Pd substituting for Pt in Zr4PtGa3 in Pmm2 (1 in 4) was studied in DFT (r2SCAN), where its mean density of states in a window of roughly ±0.4 eV centred on E_F equals 0.653 states/eV per atom. A neutral Sb vacancy (site 2 of 3) in GaBPSb in Cm (24-atom cell) was studied in MS1, where its mean density of states in a window of roughly ±0.4 eV centred on E_F equals 0.150 states/eV per atom. Within optB88-vdW, Zr-site Hf (HfZr) (site 3 of 7) in Zr7TaC4N4 in Pm (site fraction 1/21) is found to have a mean density of states in a window of roughly ±0.4 eV centred on E_F of 0.314 states/eV per atom. Within hybrid DFT (HSE06), Cu-site Ag (AgCu) in Hf2CuAs4 in P-4m2 (site fraction 1/4) is found to have a mean density of states in a window of roughly ±0.4 eV centred on E_F of 0.163 states/eV per atom. Within HSE12s, MgPt2In in P4/mmm is found to have a mean density of states in a window of roughly ±0.4 eV centred on E_F of 0.237 states/eV per atom. Ti-site Nb (NbTi) in TiTa4 in R-3m (site fraction 1/7) was studied in DFT (r2SCAN), where its mean density of states in a window of roughly ±0.4 eV centred on E_F equals 1.399 states/eV per atom. Mo substituting for Ta in Ti3Ta2C4 in C2/m (1 in 6) was studied in r2SCAN-L, where its mean density of states in a window of roughly ±0.4 eV centred on E_F equals 0.348 states/eV per atom. A neutral O vacancy defect (VO) (next to 2 Sn) in Ba3AlSn2O9 in P-3m1 (30 atoms per supercell) was studied in r2SCAN+rVV10, where its mean density of states in a window of roughly ±0.4 eV centred on E_F equals 0.016 states/eV per atom. RhPt2Pd8 in C2/m was studied in BEEF-vdW, where its mean density of states in a window of roughly ±0.4 eV centred on E_F equals 1.701 states/eV per atom. Ca2Pd3Si in R-3m was studied in HISS, where its mean density of states in a window of roughly ±0.4 eV centred on E_F equals 0.217 states/eV per atom. Within hybrid DFT (HSE06), a neutral Ge vacancy defect (VGe) (4-fold site) in Sr2Zn4AlGe3 in P-4m2 (30 atoms per supercell) is found to have a mean density of states in a window of roughly ±0.4 eV centred on E_F of 0.207 states/eV per atom. Within DFT (r2SCAN), neutral antisite Ni on the Zr sublattice (NiZr) (6-fold site) in Zr10NiSnSb4 in C2 (32 atoms per supercell) is found to have a mean density of states in a window of roughly ±0.4 eV centred on E_F of 0.854 states/eV per atom. Mg-site Li (LiMg) in Mg3Y3Cu2Ga in P-62m (site fraction 1/9) was studied in r2SCAN+D3(BJ)-ATM, where its mean density of states in a window of roughly ±0.4 eV centred on E_F equals 0.659 states/eV per atom. Within HSE03, a neutral C interstitial in Ni2H in P-3m1 (27-atom cell) is found to have a mean density of states in a window of roughly ±0.4 eV centred on E_F of 0.336 states/eV per atom, a spin polarisation near the Fermi level of -32.22 %, a total magnetization of the cell of 7.222 μB and a maximum atom-resolved spin moment of 0.729 μB. Within DFT (LDA), a neutral Ca vacancy defect (Va_Ca) in CaVB4 in P6/mmm (24 atoms per supercell) is found to have a mean density of states in a window of roughly ±0.4 eV centred on E_F of 0.281 states/eV per atom. A neutral Zr vacancy defect (VZr) in ZrTi2Al5 in C2/m (32 atoms per supercell) was studied in BLYP, where its mean density of states in a window of roughly ±0.4 eV centred on E_F equals 0.557 states/eV per atom. A neutral In vacancy defect (VIn) (8-fold site) in Mg2RhIn3 in Pmma (24 atoms per supercell) was studied in DFT (PBEsol), where its mean density of states in a window of roughly ±0.4 eV centred on E_F equals 0.426 states/eV per atom. Within DFT (PBEsol), Ge-site Ga (GaGe) in ScAgGe in P-6m2 (site fraction 1/12) is found to have a mean density of states in a window of roughly ±0.4 eV centred on E_F of 0.378 states/eV per atom. A neutral Te vacancy defect (VTe) (site 3 of 3) in Pd3AuTe8 in C2/m (36 atoms per supercell) was studied in HISS, where its mean density of states in a window of roughly ±0.4 eV centred on E_F equals 0.378 states/eV per atom. Within HISS, Pd-site Au (AuPd) (4-fold site) in Ca2MgPd3As4 in P-4m2 (site fraction 1/12) is found to have a mean density of states in a window of roughly ±0.4 eV centred on E_F of 0.278 states/eV per atom. In-site Mg (MgIn) in Zr6AgIn in Pm-3 (site fraction 1/4) was studied in DFT (PBEsol), where its mean density of states in a window of roughly ±0.4 eV centred on E_F equals 1.003 states/eV per atom. Within DFT (PBEsol), pyrochlore mercury pyroantimonate is found to have a mean density of states in a window of roughly ±0.4 eV centred on E_F of 0.250 states/eV per atom. Within hybrid DFT (HSE06), Ir-site Sn (SnIr) (12-fold site) in Ir3Si in I4/mcm (site fraction 1/24) is found to have a mean density of states in a window of roughly ±0.4 eV centred on E_F of 0.332 states/eV per atom. Within optB88-vdW, a neutral Y vacancy defect (VY) (18-fold site) in YNi2Al3 in P6/mmm (36 atoms per supercell) is found to have a mean density of states in a window of roughly ±0.4 eV centred on E_F of 0.468 states/eV per atom.